First-principles data

LaSbTe<sub>3</sub> [P2<sub>1</sub>/m] by GGA-PBE → mean distance from the Sb site to its 3 nearest neighbours 2.824 Å
B3N2Sb [C2/m] by rev-vdW-DF2 → mean distance from the Sb site to its 3 nearest neighbours 2.482 Å
LiSbSe2 [Cm] by GGA-PBE → mean distance from the Sb site to its 3 nearest neighbours 2.728 Å
B<sub>6</sub>N<sub>5</sub>Sb [Cm] by PBE+D3(BJ) → mean distance from the Sb site to its 3 nearest neighbours 2.449 Å
SbB<sub>5</sub>N<sub>6</sub> [Cm] by rev-vdW-DF2 → mean distance from the Sb site to its 3 nearest neighbours 2.024 Å